First-principles data

Within DFT-PBEsol, the tetragonal AgCuZn2 (100) surface (I-4m2, tetragonal) (t_film = 7.4 Å) is found to have a calculated VBM–CBM gap of 0.00 eV.
Within HISS, the monoclinic Nb2Rh5Pt5 (100) surface (C2/m, monoclinic) (t_film = 15.6 Å) is found to have a calculated VBM–CBM gap of 0.00 eV.